Calculated properties

PBE0 run on orthorhombic KNbO3 finished: theoretical direct gap E_g,dir = 4.941 eV
PBE+U run on Ga1 Mn1 O5 Ta1 in C2/c, No. 15 finished: theoretical band gap on the k-point mesh, which may exceed the true gap (0 if below 0.1 eV) = 3.13 eV
DFT (PBEsol) run on B1 F4 In1 Te1 in F-43m, No. 216 finished: ΔE_f = -1.95 eV/atom
DFT (PBEsol) run on Bi2 Ca1 Mg2 in P-3m1, No. 164 finished: theoretical electronic band gap = 0.51 eV